Within r2SCAN meta-GGA, a neutral Ru vacancy (V_Ru) in 6H-Ba3InRu2O9 (Ru-rich) (remark: ends as In on Ru's site beside a vacancy of In) is found to have an E_f of 3.21 eV. Within r2SCAN meta-GGA, a neutral Si vacancy (V_Si) in LaNi2Si (R-3m) (Si-rich) (remark: ends as Ni on Si's site, 4.6 Å from a vacancy of Ni) is found to have an E_f of 3.01 eV.